First-principles data

a-SiO$_{2}$ slab with 4.1 surface OH per nm², reaction O-[C4H12NSi]* + WCl5 → O-WCl4* + [C4H12NSi]Cl at a full inhibitor layer of bis(dimethylamino)dimethylsilane (bound by SiMe2(NMe2)2 + H* → SiC4H12N* + C2H7N; 2.1 per nm²), at a gas pressure of 10 Pa, in a 1.45 nm² simulation cell by transition-state theory on rev-vdW-DF2//r²SCAN+rVV10 (remark: not checked against measurements; one patch of a glass that a learned potential made; the slab has a lower form; with estimated vibrations) → log10 of the rate constant of the reaction from the adsorbed state in s⁻¹ (400 °C) -8.8